{"formula": "first intermediate in the aqueous cleavage of the In-O bond of [In(OH)3-OSi(OH)3]⁻ (a cluster model of a silicate of In) by HCl", "case": "3 further explicit waters, etchant at 1 mol/L, its parts already together, a path on which the metal first binds the new group; at this point: with the bond whole and a new group other than water on the metal", "xc": "B3LYP-D4/C-PCM", "distance between the central In and the leaving O [Å]": 2.078, "internuclear separation R(In–Cl) of the new bond [Å]": 2.522, "new bond–leaving group bond angle [degrees]": 97}
{"formula": "third transition state in the aqueous cleavage of the In-O bond of In(OH)2(H2O)-OSn(OH)3 (a cluster model of an oxide of In, Ga, Zn or Sn, such as IGZO or ITO) by oxalic acid", "case": "3 further explicit waters, etchant at 1 mol/L, a path on which the metal first binds the new group; at this point: In-O breaks", "xc": "B3LYP-D4/C-PCM", "distance between the central In and the leaving O [Å]": 2.814, "unsigned wavenumber of the imaginary mode [cm^-1]": 92}
{"formula": "gaseous In(O)Me⁻", "case": "doublet, anion of: methyloxoindium", "xc": "ωB97X-D3(BJ)", "In–O separation [Å]": 1.919, "In–C separation [Å]": 2.249, "θ_C-In-O [degrees]": 123}
{"formula": "gaseous In(dmae)", "case": "name: (2-dimethylaminoethoxo)indium", "xc": "ωB97X-D3(BJ)", "In–O separation [Å]": 2.070, "In–N separation [Å]": 2.531, "θ_N-In-O [degrees]": 75}
{"formula": "the first intermediate in the aqueous cleavage of the In-O bond of [In(OH)3-OSi(OH)3]⁻ (a cluster model of a silicate of In) by HF", "case": "3 further explicit waters, etchant at 1 mol/L, a path on which the metal first binds the new group; at this point: with the bond whole and a new group other than water on the metal", "xc": "B3LYP-D4/C-PCM", "distance between the central In and the leaving O [Å]": 2.114, "internuclear separation R(In–F) of the new bond [Å]": 2.142, "new bond–leaving group bond angle [degrees]": 91}
{"formula": "gas-phase conversion of InF3 to In(HCOO)F2 via protonolysis by HCOOH with release of HF", "xc": "ωB97X-D3(BJ)", "length of the newly formed In–O bond in the first product [Å]": 2.17, "Mayer bond order of the new In-O bond in the first product": 1.00, "In Hirshfeld charge (first product) [e]": 0.89, "length of the newly formed H–F bond in the second product [Å]": 0.93, "H-F Mayer BO (bond formed, product 2)": 0.97}
{"formula": "TS2 (In(OH)F(H2O)-OIn(OH)2(H2O) + H3PO4, In–O cleavage, In2O3 cluster model, aq.)", "case": "3 further explicit waters, etchant at 1 mol/L, a path on which the metal first binds the new group; at this point: In-O breaks", "xc": "B3LYP-D4/C-PCM", "distance between the central In and the leaving O [Å]": 2.870, "unsigned wavenumber of the imaginary mode [cm^-1]": 100}
{"formula": "gaseous In(O2CH)3", "case": "name: tris(formato)indium", "xc": "ωB97X-D3(BJ)", "centre-to-ligand In–O distance [Å]": 2.197, "smallest O–In–O bond angle [degrees]": 60, "maximum O–In–O valence angle [degrees]": 151}